{"compound": "SrAg2Zn", "space_group": "R3m", "system": "(11-20)-oriented surface, 9.1 Å thick layer", "method": "DFT (PBEsol)", "density of states within about 0.2 eV of the Fermi energy [states/eV per atom]": 0.413}